compound & symmetry & method & result \\
\hline
Mg3Cr4P6O24 & P-1 & r2SCAN+U & electrons per atom (filled shells, Cr 3d) 4.0; band centre from the valence band top (filled shells, Cr 3d) -2.52 eV; electrons per atom (filled shells, P 3p) 1.0; band centre from the valence band top (filled shells, P 3p) -6.01 eV; electrons per atom (filled shells, O 2p) 5.1; band centre from the valence band top (filled shells, O 2p) -3.80 eV \\
EuLiBS3 & Pnma & r2SCAN & volume 19.3 Å³/atom \\